ordered Mg0.5Zn0.5Se [P63mc, #186]; PET-OMAD-S (machine-learned potential); formation energy per atom -0.92 eV atom⁻¹